| Formula | Space group | Functional | Remark | Result |
|---|---|---|---|---|
| Fr$_4$Na$_4$Te$_3$Se | I4mm | r2SCAN meta-GGA | - | ε$_∞$ (isotropic average) 4.125; directionally averaged long-wavelength refractive index 2.031; refractive index difference n$_e$ − n$_o$ -0.018 |
| InAl$_2$P$_2$As | P3m1 | DFT (PBEsol) | doubtful | ε$_∞$ (isotropic average) 9.834; orientation-averaged phonon thermal conductivity at 300 K 20.48 W/(m K); κ$_{ph}$(300 K) perpendicular to the c axis 24.03 W/(m K); κ$_L$ along the c axis at 300 K 13.38 W/(m K); Tr(κ$_L$)/3 at 300 K with zero isotopic mass variance 20.50 W/(m K); directionally averaged long-wavelength refractive index 3.136 |
| Cs$_4$Au$_2$SbP | Amm2 | r2SCAN meta-GGA | - | ε$_∞$ (isotropic average) 6.271; directionally averaged long-wavelength refractive index 2.504 |
| LaLu$_3$S$_4$F$_4$ | Imm2 | r2SCAN meta-GGA | - | ε$_∞$ (isotropic average) 5.340; directionally averaged long-wavelength refractive index 2.311 |
| Rb$_2$ZrClBr$_5$ | I4mm | DFT (PBEsol) | - | ε$_∞$ (isotropic average) 3.550; directionally averaged long-wavelength refractive index 1.884; refractive index difference n$_e$ − n$_o$ -0.032 |
| ZnTeO$_4$ | P2/c | EV93 | - | ε$_∞$ (isotropic average) 4.447; directionally averaged long-wavelength refractive index 2.109 |
| Ba$_2$Ga$_4$TeSe$_7$ | Pm | DFT (PBEsol) | - | ε$_∞$ (isotropic average) 6.711; directionally averaged long-wavelength refractive index 2.591 |
| CaZrGeO$_5$ | C2/c | DFT (PBEsol) | - | ε$_∞$ (isotropic average) 3.948; directionally averaged long-wavelength refractive index 1.987 |